{"formula": "aminated monoclinic HfO2(001), with 3.8 bridging NH2 and 3.8 bridging OH per nm²", "case": "surface Hf atom (bonded to 5 O and N, and to O of the adsorbate; 1.3 Å below the adsorbate-free surface's top heavy atom) beside reacted W(CO)6 (turned into C6H2NO6W (with NH2 from the slab, on Hf)), coverage 0.95 per nm²", "xc": "PBEsol ΔSCF on r²SCAN+rVV10 geometries", "remark": "its lab check passed, but had no case like this; the surface is metastable, as it has a lower form; other products may be lower; less sure for a transition metal in a compound", "core-level Hf 4f7/2 binding-energy shift (relative to the substrate's own line) [eV]": -0.14}